Calculated properties

Task: estimate the rev-vdW-DF2 result for CH₃CH₂OH* → CH₃CHOH* + H* on Rh(111) precovered with 6.0 Cl/nm² (1.01 nm² cell) (remark: not checked against measurements).
Answer: reaction energy with each species adsorbed separately 0.26 eV

Task: estimate the optB88-vdW//r2SCAN+rVV10 result for the reaction HfCl4 → HfCl3* + Cl* on TiN (100), bare (1.16 nm² cell) (remark: not checked against measurements).
Answer: final-state energy with products adsorbed, relative to reactants at infinite separation -1.93 eV

Task: estimate the rev-vdW-DF2//r2SCAN+rVV10 result for the etch step *RuO + *O → RuO2(g) (the Ru is an adatom, and takes O from the terrace) on O-covered Ru(0001) (8.9 O atoms per nm² on the terrace) (1.01 nm² cell) (remark: not checked against measurements).
Answer: reaction energy to the adsorbed products, before desorption -0.29 eV and reaction energy to the adsorbed product in its most stable configuration found -0.51 eV

Q: What does r2SCAN+rVV10//rev-vdW-DF2 give for CHCHO(ads) → C₂H₂(ads) + O(ads) on the Mo(111) surface (remark: not checked against measurements)?
A: The reaction energy with each species adsorbed separately is -1.38 eV.

Task: estimate the ωB97M-V//r2SCAN+rVV10 result for the reaction O-H* + Hf(NMe2)4 → O-Hf(NMe2)3* + HNMe2 (Hf(NMe2)4 = tetrakis(dimethylamido)hafnium) at a full inhibitor layer of CF3COOH (bound by CF3COOH + OH* → C2O2F3* + H2O; 4.2 per nm²), less one molecule per cell, on amorphous HfO2 with 6.7 OH per nm² (1.19 nm² cell) (remark: not checked against measurements; one patch of a glass that a learned potential made).
Answer: final-state energy with products adsorbed, relative to reactants at infinite separation -1.30 eV and net reaction energy with reactants and products at infinite separation -0.98 eV

Task: estimate the rev-vdW-DF2//r2SCAN+rVV10 result for the etch step (*Si)2SiF2 + HCl(g) → (*Si)SiClF2 + *SiH (HCl breaking the Si-Si back bond; once the site has reacted with 1 F2) on F-covered Si(111) with one adatom bound to each topmost Si (1.15 nm² cell) (remark: not checked against measurements; an adsorbed atom starts beneath the surface; other bonds change too).
Answer: reaction energy ΔEr (product relative to isolated reactants) -0.55 eV

Q: What does r2SCAN+rVV10//rev-vdW-DF2 give for the reaction Ir(C2H4)2(acac)* → Ir(CH3C(O)CC(CH3)O)(C2H4)2* + H* on Ir(111) (acac: acetylacetonate) (remark: this method puts whole depositions too far uphill)?
A: The reaction energy with each species adsorbed separately is -0.51 eV.

Q: What does RPBE//rev-vdW-DF2 give for CH₃C(O)NC(ads) → CH₂C(O)NC(ads) + H(ads) on the Ni(111) surface (remark: not checked against measurements)?
A: The reaction energy with each species adsorbed separately is 1.25 eV.

Q: What does rev-vdW-DF2 give for the reaction Ir(EtCp)* → Ir* + (EtCp)* on Si-terminated IrSi(011) (axes b < a < c) (remark: this method puts whole depositions too far uphill)?
A: The reaction energy with each species adsorbed separately is 1.34 eV.

Q: What does r2SCAN+rVV10 give for the reaction RuO3(OH)* + H2 → RuHO3* + H2O on Cu2O(100) with 5.6 bridging OH per nm² (a model of copper's native oxide), carrying the product of O-H* + RuO4 → O-RuO3(OH)* (1.43 nm² cell) (remark: not checked against measurements; the precursor's own reaction is doubtful)?
A: The net reaction energy with reactants and products at infinite separation is -0.11 eV.

Task: estimate the optB88-vdW//rev-vdW-DF2 result for the reaction HF* → F* + H* on Si/Ti-terminated C54-TiSi2(131) (axes a < b < c) (remark: not checked against measurements).
Answer: reaction energy with each species adsorbed separately -1.51 eV

Q: What does rev-vdW-DF2//r2SCAN+rVV10 give for the reaction [C5H9O2]* + Mo(CO)6 → [C5H9O2]Mo(CO)5* + CO at a full inhibitor layer of pivalic acid (bound by tBuCOOH + OH* → C5H9O2* + H2O; 2.8 per nm²), less one molecule per cell, on non-crystalline SiO₂ with 4.1 surface OH groups per square nanometer (1.45 nm² cell) (remark: not checked against measurements; one patch of a glass that a learned potential made; the separated products may be too high; the slab has a lower form)?
A: The net reaction energy with reactants and products at infinite separation is 0.56 eV.

Task: estimate the optB88-vdW//rev-vdW-DF2 result for the loss of one H atom from adsorbed CH₂C(NH)NH₂ to the Ni/Si-terminated NiSi(111) surface, leaving CH₂C(N)NH₂* and H* (remark: not checked against measurements).
Answer: reaction energy with each species adsorbed separately -0.52 eV

Task: estimate the HSE06-D3(BJ)//r2SCAN+rVV10 result for the reaction MoOCl4 → MoOCl3* + Cl* on non-crystalline Al₂O₃ with 7.2 surface OH groups per square nanometer (1.11 nm² cell) (remark: not checked against measurements; one patch of a glass that a learned potential made; the slab has a lower form).
Answer: final-state energy with products adsorbed, relative to reactants at infinite separation -1.43 eV

Task: estimate the r2SCAN on r2SCAN+rVV10 geometries result for the reaction Si-C + H2 → Si-H + H-C of one molecule with one Si-C bond in amorphous Si-O-C network in which 9% of the atoms are C and none are H (model stoichiometry Si₄₂C₁₀O₆₄) (lowest found in a search over such bonds) (remark: the same calculation in r2SCAN+rVV10 missed its lab check on reaction energies; the glass is a bond-switching model).
Answer: energy of the product minus that of the free molecule plus the empty glass -1.23 eV

Task: estimate the HSE06-D3(BJ)//r2SCAN+rVV10 result for the reaction [C2H3O2]* + MoOF4 → F* + [C2H3O2]MoOF3 at a full inhibitor layer of acetic acid (bound by AcOH + NH2* → C2H3O2* + NH3; 4.3 per nm²) on amorphous Si₃N₄ with 4.3×10¹⁴ cm⁻² NH₂ and 4.3×10¹⁴ cm⁻² NH (1.16 nm² cell) (remark: not checked against measurements; its edge-sharing tetrahedra may be unusually reactive; its electronic state is in doubt; one patch of a glass that a learned potential made; the by-product is still bonded; the slab has a lower form).
Answer: energy of the byproduct-bound intermediate relative to the separated reactants 0.86 eV

Q: What does r2SCAN+rVV10//rev-vdW-DF2 give for the reaction HCN* → CN* + H* on Al-terminated θ-CuAl2(001) (remark: not checked against measurements; the surface itself rearranges)?
A: The reaction energy with each species adsorbed separately is 0.27 eV.

Task: estimate the rev-vdW-DF2 result for the reaction SiBrI* → SiI* + Br* on Si-terminated NbSi2(10-12) (remark: not checked against measurements; a pose with a barely broken bond is lower).
Answer: reaction energy with each species adsorbed separately -0.92 eV

Task: estimate the optB88-vdW//r2SCAN+rVV10 result for the reaction N-H* + Mo(MeCp)(CO)2(NO) → N-Mo(CO)2(NO)* + MeCpH (Mo(MeCp)(CO)2(NO) = dicarbonyl(methylcyclopentadienyl)(nitrosyl)molybdenum) on AlN(0001) slab in which three of every four top aluminum atoms carry NH₂ and the fourth carries NH₃ (1.00 nm² cell) (remark: not checked against measurements; the polar slab has an unscreened field).
Answer: net reaction energy with reactants and products at infinite separation 0.14 eV and reaction energy from the separated reactants to the separated products, with the surface annealed -0.13 eV

Q: What does optB88-vdW//rev-vdW-DF2 give for the reaction Al(MeCp)* → Al* + (MeCp)* on Al/Sc-terminated Al3Sc(111) (remark: this method puts whole depositions too far uphill)?
A: The reaction energy with each species adsorbed separately is -0.49 eV.

Q: What does rev-vdW-DF2 give for the reaction SiH3Cl* → SiH3* + Cl* on Si-terminated tetragonal WSi2(112) (remark: not checked against measurements)?
A: The reaction energy with each species adsorbed separately is -1.28 eV.

Task: estimate the rev-vdW-DF2 result for scission of surface-bound N₂ to 2 surface-bound N atoms on the Al/Ir termination of IrAl(110) (remark: not checked against measurements).
Answer: reaction energy with each species adsorbed separately 0.73 eV

Q: What does optB88-vdW//rev-vdW-DF2 give for the reaction SiCl* + H* → HCl* + Si* on Si-terminated tetragonal MoSi2(112) precovered with 7.3 Si per nm² (1.24 nm² cell) (remark: not checked against measurements; the surface itself rearranges; the layer rearranges into a lower form than its reference; the search may have missed a lower arrangement of the layer)?
A: The reaction energy with each species adsorbed separately is 1.55 eV.

Q: What does rev-vdW-DF2 give for Al(Me-amd)(CH₃)* → Al(Me-amd)* + CH₃* on the Al/Ni-terminated NiAl(110) surface (Me-amd: N,N'-dimethylacetamidinate) (remark: this method puts whole depositions too far uphill)?
A: The reaction energy with each species adsorbed separately is 0.59 eV.

Task: estimate the RPBE//rev-vdW-DF2 result for the decomposition of adsorbed C₂H₅ to adsorbed C₂H₄ and adsorbed H on the nitrogen-terminated (101̄1) face of ε-TaN (remark: not checked against measurements).
Answer: reaction energy with each species adsorbed separately -0.72 eV

Q: What does RPBE//rev-vdW-DF2 give for the CO(a) → C(a) + O(a) step on a Mo₃Si(110) slab with Si termination (remark: not checked against measurements)?
A: The reaction energy with each species adsorbed separately is 1.06 eV.

Task: estimate the optB88-vdW//rev-vdW-DF2 result for the breakup of surface-bound ScI₃ into an adsorbed ScI₂ fragment and one iodine adatom on the scandium/silicon-terminated (010) face of ScSi (c the shortest axis, b the longest) (remark: this method puts whole depositions too far uphill; the program warned about an electronic state).
Answer: reaction energy with each species adsorbed separately 0.43 eV

Q: What does rev-vdW-DF2//r2SCAN+rVV10 give for the reaction LaCp3 → La(C5H5)2* + C5H5* (LaCp3 = tris(cyclopentadienyl)lanthanum) on clean W(110) surface (1.13 nm² cell) (remark: not checked against measurements)?
A: The final-state energy with products adsorbed, relative to reactants at infinite separation is -3.06 eV.

Q: What does rev-vdW-DF2 give for the reaction cyclo[CH(SiCl2)CHCHCHCH]* → cyclo[CH(SiCl)CHCHCHCH]* + Cl* on Si-terminated MnP-type RhSi(011) (axes b < a < c) (remark: not checked against measurements)?
A: The reaction energy with each species adsorbed separately is 0.11 eV.

Q: What does optB88-vdW//rev-vdW-DF2 give for the reaction CH3C(O)NCH2* + O* → CH3C(O)NCH* + OH* on Cu(111) (remark: not checked against measurements)?
A: The reaction energy with each species adsorbed separately is 0.25 eV.

Q: What does rev-vdW-DF2//r2SCAN+rVV10 give for the etch step (*Ge)2SiF2 + H(g) → (*Ge)SiHF2 + *Ge• (H• breaking the Si-Ge back bond, from the Si side; once the site has reacted with 1 F2) on Si₀.₅Ge₀.₅(100)-(2×1) with one F per dimer atom (at a site where one Si atom starts bonded to F at 1.58, F at 1.59, Ge at 2.37, Ge at 2.37 Å, 1.22 nm² cell) (remark: not checked against measurements; its electronic state is in doubt; one random arrangement of the alloy)?
A: The ΔE from the separated reactants to the product is -1.67 eV and the ΔE (separated reactants → product, best site) is -1.75 eV.

Task: estimate the optB88-vdW//r2SCAN+rVV10 result for the reaction C6H17N2Si* + H2 → SiMe2(NMe2)2 + H* at a full inhibitor layer of bis(dimethylamino)dimethylsilane (bound by SiMe2(NMe2)2 → SiC6H17N2* + ½ H2; 0.7 per nm²) on clean Co(0001) surface (1.47 nm² cell) (remark: r2SCAN+rVV10 missed its lab check on layers' densities and losses).
Answer: final-state energy with products adsorbed, relative to reactants at infinite separation -0.89 eV, net reaction energy with reactants and products at infinite separation 0.42 eV and by-product desorption energy 1.31 eV